First-principles data

When a (11-1)-oriented surface of YScO2(O2) (space group Cm) is calculated with r2SCAN, the surface formation energy is 0.9 J/m².

We ran r2SCAN on the (100) surface of Rh2UO6 (space group P42/mnm) and found that its surface formation energy is 1.6 J/m².